When a two-dimensional structure of H₂ILa in R3̄m, no. 166 (1 layer thick) is calculated with rVV10, the CBM depth below vacuum is 3.98 eV.